First-principles data

| crystal | space group | system | theory | remark | result |
|---|---|---|---|---|---|
| cubic AuAl₂ | No. 225 | cubic fluorite, shear plane (001), shear direction [110], all other σij = 0 | r2SCAN | past the first instability in r2SCAN | volumetric strain at a shear strain of 28% 0.9 % |
| cubic CoSi₂ | No. 225 | random substitution of cobalt by silver, 9% of Co sites, equivalent to 2.9 per 100 total lattice sites, no thermal vibrations, isotropic average | LDA + Kubo-Greenwood on PBEsol geometries | the extrapolation to zero broadening is over 20% unsure | ρ_res 8.4 micro-ohm cm; ratio of residual resistivity ρ0 to defect content 2.9 μΩ cm per % of sites |
| cyclo[CCH(O)CH₂CH₂CCHCHCH](ads) on Rh(100) | - | - | rev-vdW-DF2 | - | net Bader charge of the adsorbate -0.82 e; work function change upon adsorption at one adsorbate per 1.16 nm² -0.95 eV; highest harmonic vibrational frequency of the adsorbate 3049 1/cm |
| polar orthorhombic (Pca21) ZrO2 with La on 6.25% of the cation sites and Mo on 3.12% of the cation sites | - | stress-free, one quasi-random Zr29La2MoO64 cell | r2SCAN+rVV10 | - | mean Mo bond length 1.927 Å |
| hexagonal SiC | No. 186 | Al dopant on the Si sublattice at the C core of the 90° Shockley partial on the basal plane, 4H polytype, Burgers vector 1/3⟨1-100⟩, line along ⟨11-20⟩, glide plane (0001), core structure: glide set, with the single-period reconstruction, one defect per 12.3 Å of line | r2SCAN | - | nearest-neighbor distance of Al in bulk, q = -1 1.97 Å; Löwdin charge of Al in the bulk, charge state -1 0.83 e |
| Hf_Ga point defect close to the interface of amorphous HfO₂ on amorphous InGa₃Zn₂O₈ | - | 6.2 Å from interface 1 in a-InGa₃Zn₂O₈, coordinated by 5 O | HSE06 | one site in one model | net spin magnetic moment in charge state +1 0.00 Bohr magnetons; shortest bond distance from the Hf atom, to a neighbouring O, charge state +1 1.976 Å; net atomic charge on the Hf atom from IAO population analysis, charge state +1 1.61 e |
| gallium zinc oxide (amorphous, 5 Ga per 1 Zn) | - | Zn atom (bonded to 3 O; 3.90 Å from the defect) at an O vacancy (charge 0; the missing O was bonded to 3 Ga; nearest metals Ga at 1.4 Å, Ga at 1.6 Å, Ga at 2.6 Å, Ga at 3.3 Å and Ga at 3.3 Å) | r2SCAN | not checked against measurements; a learned potential made the glass; includes a lasting rearrangement of the glass; with the core hole its sign may differ | Zn 1s binding energy shift in the initial-state approximation, relative to the Zn mean in the pristine film 0.12 eV; change in the atom's initial-state Zn 1s binding energy on introducing the defect -0.09 eV |
| bare Al(111) | - | gain peak (mostly the C-C stretch of CH bonded to two C and Ru) in the infrared difference spectrum (after less before, reacting groups only, field normal to the surface, 20 cm-1 line width) of the step RuCp2 → Ru(C5H5)* + C5H5*, 1.1 nm² cell | r2SCAN+rVV10 | not checked against measurements; the product may have lower forms | IR intensity gained per cell (single-line equivalent at equal height) 3.1 km/mol |
| sapphire (Al₂O₃) | - | niobium at the aluminum position (NbAl), M_tot = 1 μ_B at q = +1, M_tot = 2 μ_B at q = 0 | DD-r2SCAN | such values missed their lab check | 0 K emission peak width (FWHM) for capture of a CBM electron by the +1 charge state 0.77 eV; PL band width W(0 K) for hole capture by the 0 state 0.73 eV |
| Al₂O₃ on (0001) Al₀.₂₅Ga₀.₇₅N | - | Ga atom (bonded to 1 O at 1.91 Å and 3 N at 1.93 to 1.97 Å; 3.5 Å from the defect's centre; 0.9 Å into the Al0.25Ga0.75N from the interface at the Ga face (0001) of Al0.25Ga0.75N) at interstitial H (charge +1; 0.7 Å into the amorphous Al2O3 from the interface at the Ga face (0001) of Al0.25Ga0.75N) in a stack | HSE06 | one small model of the interface; the glass has partly ordered; a bond of the stack has broken | ground-state intrinsic atomic orbital charge q_IAO of Ga 0.94 e |
| BeSe | F-43m | cleavage on the (100) plane, cut between atomic planes 1.29 Å apart, with Se outermost on one side and Be on the other | HSE06 on r2SCAN geometries | not checked against measurements; may depend on the slab's thickness | relaxed cleavage energy (sum over both faces, 1×1 cell) 5.24 J m⁻² |
| monoclinic HfO₂(1̄11) hydroxylated to 2.3 bridged and 2.3 terminal OH groups/nm² | - | C atom (in a molecule with no bond to the surface; bonded to 3 C and Ru; one of 2 alike) of intact adsorbed Ru(EtCp)2, adsorbed at a surface density of 0.76 × 10¹⁴ per cm² | PBEsol ΔSCF on r2SCAN+rVV10 geometries | not checked against measurements | core-level C 1s binding-energy shift (relative to C bonded to 3 C and Ru in gaseous Ru(EtCp)2) -0.27 eV |
| indium gallium oxide (amorphous, 1 In per 1 Ga) | - | Ga atom (bonded to 5 O; to 4 O without the defect; 2.42 Å from the defect) at interstitial H (charge -1; as a hydroxyl; nearest metals Ga at 2.4 Å, In at 2.5 Å, In at 2.6 Å, Ga at 3.1 Å and In at 3.2 Å) | LAK on r2SCAN geometries | such values missed their lab check; a learned potential made the glass; metals trap two of the electrons, and in HSE06 such forms are almost never as stable as charge +1; includes a lasting rearrangement of the glass | nuclear quadrupole coupling constant C_Q of ⁷¹Ga -13.9 MHz |
| CuAu-I ordered InGaAs₂ | No. 115 | vacancy-silicon pair (VAs–SiGa), ordered model with indium and gallium on alternate (001) planes (actual alloy mostly disordered), defect charge 0 | r2SCAN | such values missed their lab check, which had only other elements; one k-point can split like atoms by about 0.3 eV | In 3d core-electron binding energy shift ΔCEBE referenced to defect-free bulk (initial-state model, mean of 2 atoms at a distance of 2.7 Å from the defect centre) 0.26 eV; Ga 2p XPS binding energy shift from the pristine host (initial-state approximation, one atom 3.7 Å away from the defect center) 0.52 eV; Ga 2p core-electron binding energy shift ΔCEBE referenced to defect-free bulk (initial-state model, mean of 2 atoms at a distance of 4.3 Å from the defect centre) 0.04 eV; In 3d BE(defective) − BE(pristine), initial state only, 2-atom mean for the lower-valued of 2 kinds of site at 4.3 Å from the defect centre -0.03 eV; In 3d BE shift vs. defect-free bulk in the initial-state approximation (single atom 4.3 Å from the defect centre, higher-valued of 2 environments at this distance) 0.14 eV; Ga 2p XPS binding energy shift from the pristine host (initial-state approximation, one atom 5.3 Å away from the defect center) -0.17 eV |
| C | Fd-3m | Co on C's site, charge -2, spin 3/2, about Td symmetry, nucleus: C with 4 C at 1.54 Å, 4.62 Å from the atom with the most spin, mean of 4 alike | HSE06 | - | smallest-magnitude principal value of the ¹³C hyperfine tensor 1.03 MHz; ¹³C hyperfine tensor eigenvalue with the second-largest absolute value 1.03 MHz; principal ¹³C hyperfine coupling constant of largest magnitude 1.48 MHz; core-polarization contribution to the ¹³C isotropic hyperfine coupling constant 0.00 MHz |
| Mg/Zr co-substituted wurtzite AlN with cation-site fractions of 8.33% Mg and 8.33% Zr | - | (0001) film, in-plane biaxial strain +2%, a single quasi-random Al₄₀Mg₄Zr₄N₄₈ configuration, best (lowest) unconstrained path found for reversing P in 48 f.u. | HSE06 on r2SCAN+rVV10 geometries | not checked against measurements | energy barrier to polarisation reversal, ΔEb 69.2 meV per formula unit |
| amorphous Ga-Zn oxide (Ga:Zn = 1:5) | - | O atom (bonded to 3 Zn at 1.87 to 1.90 Å), defect-free, quenched sample 3 | HSE06 on r2SCAN geometries | such values missed their lab check; a learned potential made the glass | C_Q(¹⁷O) 2.75 MHz |
| zircon-type HfSiO₄ | - | fluorine-boron pair (FO–BSi), charge -1, spin 1/2, about Cs symmetry, nucleus: F with 2 Hf at 2.06 to 2.18 Å, part of the defect, 2.64 Å from the atom with the most spin | r2SCAN on HSE06 geometries | this charge is never the stable one | N↑ − N↓ in the atom's Voronoi cell 0.001 electrons |
| rutile SnO₂ | No. 136 | oxygen interstitial (Oᵢ), M_tot = 1 μ_B at q = +1, M_tot = 0 μ_B at q = 0 | HSE06 | - | ε(+/0) − Ev 0.92 eV; Ec − ε(+/0) 1.94 eV |
| diamond-cubic Ge | - | bismuth-aluminum pair (BiGe–AlGe), most stable geometry for each charge state | HSE06 | - | relaxation volume in charge state 0 17.6 Å³; strain derivative of the formation energy in charge state 0 under tensile biaxial strain in the (001) plane -103 meV/%; strain sensitivity of the defect formation energy under [110] uniaxial tensile stress, signed minimum over orientations (q = 0) -53 meV/%; dE_f/dε for uniaxial stress ∥ [110] (ε > 0 in tension, q = 0, max. over orientations) -49 meV/% |
| amorphous Si3N4 with 4.3 F and 4.3 NH per nm² | - | etch step (*N)SiF3 + CHF3(g) → *N(CHF2) + SiF4(g) (CHF3 breaking the last Si-N back bond; once the site has reacted with 2 HF), at the Si that starts bonded to F at 1.57, F at 1.58, F at 1.58 and N at 1.67 Å, whose 1.67 Å bond breaks, 1.16 nm² cell | r2SCAN+rVV10 | one patch of a glass that a learned potential made; one site of one small amorphous model; the surface is metastable, as it has a lower form | computed electronic band gap of the thin slab prior to the step, with surface states included 4.21 eV; computed energy gap Eg of the thin slab with its surface states at the transition state 1.32 eV |
| gaseous Ru(EtCp)Et(CO) | - | name: carbonyl(ethyl)(ethylcyclopentadienyl)ruthenium | G0W0@ωB97X-D3(BJ)//ωB97X-D3(BJ) | not checked against measurements | ionization energy of occupied level 19, counted from the highest, degenerate levels grouped 18.2 eV; ionization energy of occupied level 20, counted from the highest, degenerate levels grouped 19.8 eV; ionization energy of occupied level 21, counted from the highest, degenerate levels grouped 20.5 eV; ionization energy of occupied level 22, counted from the highest, degenerate levels grouped 22.6 eV; ionization energy of occupied level 23, counted from the highest, degenerate levels grouped 24.1 eV; ionization energy of occupied level 24, counted from the highest, degenerate levels grouped 24.7 eV |
| clean (110) surface of molybdenum | - | C atom (bonded to 3 H and C; one of 3 alike) of intact adsorbed tBuNH2, adsorbed at a surface density of 0.89 × 10¹⁴ per cm² | r2SCAN+rVV10 | - | minimum C–H bond length 1.09 Å; longest C–H bond length 1.10 Å; carbon–carbon bond length 1.52 Å; z − z(top heavy atom of the adsorbate-free surface) 3.3 Å |
| rutile TiO2 | P42/mnm | Re on Ti's site, net spin 0 μB at charge +3 and 1 μB at charge +2 | r2SCAN | depends on the cell's size; this method missed its lab check | ε(3+/2+) − Ev 1.37 eV; Ec − ε(3+/2+) 0.84 eV |
| added W atom in a-SiCN:H (H content 39 at.%) | - | defect charge +1, energetically preferred site of each cell, arithmetic mean over cells | r2SCAN | this method missed its lab check; the glass is a bond-switching model | minimum interatomic distance to W 1.70 Å |
| reactant complex of the gas-phase protolysis Al(CH3CH(CH3)O)(CH3)(NH2) + NH3 → Al(CH3CH(CH3)O)(NH2)2 + CH4 | - | singlet spin state | PW6B95-D3(BJ)//ωB97X-D3(BJ) | not checked against measurements | ΔH(298 K) relative to separated reactants -91.0 kJ mol⁻¹ |
| amorphous InGaZnO4 of low density (5.53 g/cm³) | - | O atom (of a hydroxyl; neighbours Ga at 1.90 Å (which has 5 O), Zn at 2.10 Å (4 O), Zn at 2.13 Å (4 O); H at 0.993 Å; 0.99 Å from the defect) at interstitial H (charge +1; as a hydroxyl; nearest metals Ga at 2.3 Å, Zn at 2.4 Å, Zn at 2.5 Å, Zn at 2.5 Å and Ga at 2.9 Å) | HSE06 ΔSCF on r2SCAN geometries | a learned potential made the glass; without the cell's charged background, about 0.2 eV higher per unit of positive charge | ΔBE(O 1s) relative to the O mean in the defect-free film 1.61 eV |
| elementary step SiHCl₃* → SiCl₃* + H* on Mo₃Si(110) (Si termination) with N(CH₃)₂ pre-adsorbed at 3.7 per nm² | - | simulation cell of 1.35 nm² in the surface plane | rev-vdW-DF2 | the layer rearranges into a higher form than its reference, and a lower one may exist; the search may have missed a lower arrangement of the layer | length of the breaking Si-H bond in the transition state 1.55 Å; magnitude of the TS imaginary frequency with the slab atoms held fixed 96 1/cm; q_Bader(ads) at the TS -0.18 e; ZPE(TS) − ZPE(reactant state) -0.05 eV |
| am-In₂O₃ | - | O atom (neighbours In at 2.10 Å (which has 6 O), In at 2.15 Å (6 O), In at 2.18 Å (5 O), In at 2.45 Å (6 O); 2.57 Å from the defect) at interstitial H (charge -1; as H on metal; nearest metals In at 1.9 Å, In at 2.0 Å, In at 2.8 Å, In at 3.3 Å and In at 3.6 Å) | r2SCAN | such values missed their lab check; a learned potential made the glass; usually not the lowest form at this charge | C_Q(¹⁷O) 3.23 MHz; quadrupolar asymmetry 0.70 |
| Re(0001) with 3.8 Br/nm² on the terrace | - | etch step *ReBr3 + *Br → ReBr4(g) (the Re is an adatom, and takes Br from the terrace), lateral cell area of 1.05 nm² | RPBE//r2SCAN+rVV10 | not checked against measurements; other bonds change too; the open-shell product is less sure | ΔE_rxn (to separated products) 3.36 eV; desorption energy of the gaseous reaction product 3.09 eV |
| vacant O site near the interface of orthorhombic-phase Hf₀.₅Zr₀.₅O₂(100) on amorphous Al₂O₃ | - | interface 1 + 2.1 Å into o-Hf₀.₅Zr₀.₅O₂, 2 hafnium + 1 zirconium neighbours | HSE06 | one site in one model | net spin magnetic moment in charge state 0 0.00 Bohr magnetons; minimum cross-vacancy Zr-Hf distance, q = 0 3.51 Å |
| fourth transition structure for aqueous-phase cleavage of Si-N in SiF₃-NHSiH₃ by HF, as a cluster model of silicon nitride | - | 6 further explicit waters, etchant at 1 mol/L, associative path; at this point: Si-N breaks and H transfer | ωB97M-V/SMD//B3LYP-D4 | - | Si-N Wiberg bond order (bond to the leaving group) 0.05; partial charge on the central Si from IAO population analysis 2.03 e; leaving N atom charge (IAO) -1.01 e |